Calculated properties

[rev-vdW-DF2//r²SCAN+rVV10] α-cristobalite SiO2(101) with 4.9 single silanols per nm², after replacing 4.9 OH per nm² by F, surface area of 1.63 nm² per cell: E_vac(modified) − E_vac(unmodified), each relative to the potential deep in the slab = 1.05 eV
[DLPNO-CCSD(T)/CBS//B3LYP-D4 plus ωB97M-V/SMD solvation] Si–N bond cleavage by aqueous OH⁻ in the silicon nitride cluster model Si(NH2)2F-NH2, 1 M etchant, 3 more waters treated explicitly, associative channel (remark: this method missed its lab check): Gibbs free energy change from the separated reactants to the fourth intermediate (an adduct) at 25 °C = -4.6 kJ mol⁻¹, free energy of the product complex with respect to the isolated reactants at 25 °C = -42.6 kJ mol⁻¹
[optB88-vdW//r²SCAN+rVV10] clean (110) facet of W, reaction Hf(OtBu)4 → C16H35HfO4* + H* (by C-H scission; Hf(OtBu)4 = tetrakis(tert-butoxo)hafnium) at a full inhibitor layer of pyridine (bound by pyridine → C5H4N* + ½ H2; 4.7 per nm²), less one molecule per cell,, A = 1.48 nm² per cell (remark: not checked against measurements; the inhibitors move aside, over an unknown barrier): transition-state level, with the zero of energy at the separated reactants = 0.18 eV, ΔE‡ (from the adsorbed state) = 1.55 eV, ΔETS, inhibited minus uninhibited surface, each at its best site = 2.54 eV, reaction energy before product desorption, relative to the separated reactants = -0.19 eV
[DD-PBE0] Cl on O's site in amorphous In-Zn oxide (In:Zn = 1:2), at an O site originally bonded to Zn at 1.95 Å, Zn at 2.03 Å, In at 2.12 Å, In at 2.51 Å, Fermi level at the conduction band minimum, against ½Cl2 and ½O2 (remark: a learned potential made the glass; not checked against measurements; one site in one model; includes a lasting rearrangement of the glass): defect formation energy E^f[X^q] for q = -1 = 2.18 eV
[scalar-relativistic r²SCAN] free pair of neutral arsenic and rubidium atoms, spin-polarized (unrestricted), lowest state found: net number of unpaired electrons at 1.3 Å = 0.00, net number of unpaired electrons at 1.4 Å = 0.00, net number of unpaired electrons at 1.5 Å = 0.00, net number of unpaired electrons at 1.6 Å = 0.00, net number of unpaired electrons at 1.8 Å = 0.00, net number of unpaired electrons at 2 Å = 0.00
[DFT-HSE06] an As dangling bond (backed by one Al, one Ga and one In) near the interface of Al2O3 on As-terminated In0.5Ga0.5As(001), 1.1 Å into the In0.5Ga0.5As from interface 1, the upper As-terminated (001) face of In0.5Ga0.5As against Al2O3, total charge 0, reaction: As• + H2 → As-H + H (remark: one path at one site in one model; the released atom ends up bonded, not free; more than one step, with one saddle converged; not checked against measurements): relative energy of the transition state (zero: separated neutral dangling bond and H2 gas molecule) = 1.16 eV
[DFT-r2SCAN] the Σ7 (321)[-111] symmetric tilt grain boundary in fcc Ag (remark: this method missed its lab check): GB energy = 0.533 J m-2, excess volume per unit area = 0.30 Å
[scalar-relativistic MP2] an isolated pair of neutral In and Hf atoms, lowest electronic state found, head-on collision, by centre-of-mass energy (remark: not checked against measurements; lacks spin-orbit coupling, which matters here; less sure, as one determinant describes the pair poorly): distance of closest approach at 1 eV = 2.186 Å, distance of closest approach at 3 eV = 2.052 Å, distance of closest approach at 10 eV = 1.801 Å
[scalar-relativistic r²SCAN] free pair of neutral niobium and palladium atoms, lowest state found, head-on (180° c.m. scattering), c.m. energies (remark: not checked against measurements): distance of closest approach at 1 eV = 1.784 Å, distance of closest approach at 3 eV = 1.709 Å, distance of closest approach at 10 eV = 1.560 Å, distance of closest approach at 30 eV = 1.371 Å, distance of closest approach at 100 eV = 1.132 Å, distance of closest approach at 300 eV = 0.911 Å
[DFT-HSE06] substitutional N at the O site in a-InGaZnO with In:Ga:Zn = 3:2:1, fourfold-coordinated O site, originally 1.91 Å from Ga, 2.17 and 2.21 Å from two In, 2.24 Å from Zn (remark: a learned potential made the glass; not checked against measurements, and a related check on crystals missed; one site in one model): (−1/+1) thermodynamic transition level above the valence band edge = 1.42 eV
[RPBE on r²SCAN+rVV10 geometries] one Ni atom on free-standing graphene with a 21.8° tilt boundary of pentagons and heptagons (remark: not checked against measurements): cross-layer diffusion barrier starting at the landing site = 3.64 eV
[a collision-limit estimate on r²SCAN-D4//PBE0-D3(BJ)] the gas-phase reaction MoCpH(CO)3 → MoCp(CO)3 + H (remark: not checked against measurements): maximum possible log10 k∞ at 200 °C, k∞ in s⁻¹ = -14.0, maximum possible log10 k∞ at 300 °C, k∞ in s⁻¹ = -8.7, maximum possible log10 k∞ at 400 °C, k∞ in s⁻¹ = -5.0
[scalar-relativistic ωB97M-V] an isolated pair of neutral Na and Cs atoms, lowest electronic state found, relative to the separate atoms (remark: not checked against measurements; the basis may hold a barely bound electron too tightly): interaction energy ΔE_int at 0.35 Å = 3022.1 eV
[ωB97M-V//ωB97X-D3(BJ)] gaseous Li(O2CH), name: (formato)lithium (remark: not checked against measurements; more diffuse functions might bind the anion more): adiabatic electron affinity (AEA) = 0.04 eV, anion vertical electron detachment energy (VEDE) = 0.05 eV
[B3LYP-D4/C-PCM with 12 explicit outer waters] aqueous [Zn(C2H4NO2)(H2O)4]⁺, octahedral, singlet, ligand bound by 1 O on N and 1 carbonyl O, protonated at amide N; ligand, in any protonation state: acetohydroxamate: mean bond length from Zn to the ligand's O on N = 2.093 Å, mean bond length from Zn to the ligand's carbonyl O = 2.119 Å, Zn–water bond distance (avg.) = 2.155 Å, number of solute–outer water hydrogen bonds with the solute as donor = 9, number of hydrogen bonds accepted from outer-sphere water molecules = 6
[HSE06 ΔSCF on r²SCAN geometries] zinc-blende gallium monoarsenide, vacancy-C pair (V_As–C_As), charge +2, atom: As with 4 Ga at 2.39 to 2.50 Å, 4.0 Å from the defect (remark: such values missed their lab check; one k-point can split like atoms by about 0.3 eV): As 3d core-level shift relative to the perfect crystal = 0.60 eV
[r²SCAN+rVV10] rutile-phase TiO2 containing 2 Al and 1 Mo in place of Ti atoms per 8 formula units, Imm2 symmetry, lowest in energy of the configurations tested, relaxed at zero stress (remark: not checked against measurements): mean distance between titanium and its coordinating neighbours = 1.926 Å, length of the shortest bond to any titanium atom = 1.819 Å, CN_eff(Ti) = 5.3, maximum deviation of titanium from its ideal crystallographic position = 0.25 Å, mean distance between aluminum and its coordinating neighbours = 1.907 Å, length of the shortest bond to any aluminum atom = 1.863 Å
[DD-PBE0] substitutional N at the O site in a-InGaZnO with In:Ga:Zn = 2:2:1, site: O, original bonds: O–Ga 1.85 Å, O–Ga 1.86 Å, O–In 2.25 Å (remark: a learned potential made the glass; not checked against measurements, and a related check on crystals missed; a single hole may be bound too weakly; one site in one model): (0/+1) thermodynamic transition level below the conduction band edge = 1.61 eV, (−1/0) thermodynamic transition level below the conduction band edge = 0.96 eV, (0/+1) thermodynamic transition level above the valence band edge = 1.81 eV, (−1/0) thermodynamic transition level above the valence band edge = 2.46 eV
[scalar-relativistic r²SCAN] free pair of neutral chlorine and gold atoms, energetically most favorable electronic state identified: HOMO level at 0.3 Å separation = -3.83 eV, HOMO level at 0.35 Å separation = -3.55 eV, HOMO level at 0.4 Å separation = -3.23 eV, HOMO level at 0.45 Å separation = -3.01 eV, HOMO level at 0.5 Å separation = -2.83 eV, HOMO level at 0.6 Å separation = -2.73 eV
[LC-ωPBE-D3(BJ)/SMD//B3LYP-D4 with no outer waters and a literature proton hydration energy] aqueous equilibrium N2H6²⁺ ⇌ N2H5⁺ + H⁺, ligand, in any protonation state: hydrazine (remark: the same calculation in ωB97M-V/SMD missed its lab check; the method's mean absolute error on like measurements is 3.8 log units): pK_a at 25 °C = -10.8
[CCSD(T)//ωB97X-D3(BJ)] gas-phase dissociative ionization e⁻ + SiH2(SMe2) → SiH2 + Me2S⁺ + 2 e⁻ (remark: not checked against measurements): thermodynamic energy threshold E_thr at 0 K = 9.73 eV
[BEEF-vdW on rescaled rev-vdW-DF2 geometries] γ-TiAl(110) slab with one Sn-for-Al substitution in the top atomic layer of its Al-terminated surface, reference cell for Miller indices: 4 atoms (remark: the same calculation in rev-vdW-DF2 missed its lab check on pure metals): E_f(Sn_Al) with μ_Sn from solid α-Sn and μ_Al from solid Al = -0.44 eV, segregation energy relative to the equivalent site 5.5 Å below the surface (negative if this site is favored) = -0.89 eV
[CCSD(T)//ωB97X-D3(BJ)] the gas-phase dissociative ionization e⁻ + SiF3(NEtMe) → SiF3⁺ + NEtMe + 2 e⁻ (remark: not checked against measurements): thermodynamic energy threshold E_thr at 0 K = 13.66 eV
[DFT-HSE06] near-interface P_Si defect on a Si DB site (three N neighbors) in the SiO2/Si3N4 stack, in the amorphous Si3N4, 2.0 Å away from interface 1 (remark: one site in one model; this method missed its lab check): P-31 A_iso for the atom with the most unpaired spin in the +1 charge state = 1606.3 MHz